Calculated properties

r2SCAN gives Zr33PdAu11C30 (P-3) a volume of 14.2 Å³ per atom.